First-principles data

Calculations on an O atom (neighbours Ga at 1.87 Å (which has 5 O), Ga at 1.93 Å (5 O), Ga at 1.95 Å (5 O)) in a-GaZnO (Ga:Zn = 5:1) (defect-free, melt-quenched sample 3, broadened by 1 eV, energy scale aligned to the experimental peak of ZnO) with r2SCAN with a full core hole (remark: such values missed their lab check; a learned potential made the glass) yield an oxygen K-edge XAS onset (0.25 Mb cross-section threshold) of 532.63 eV, an E_centroid (O K-edge XAS, 528–548 eV) of 539.02 eV, a location of the 1st of 2 maxima in the O K-edge absorption cross-section of 534.2 eV and an O K-edge NEXAFS peak energy (2nd peak out of 2) of 539.6 eV.